crystal & space group & method & energy of mixing from V2Rh2In and Nb2Rh2In in the I4/mmm structure [meV/atom] \\
\hline
NbV3Rh4In2 & Amm2 & HSE06 & 18.43 \\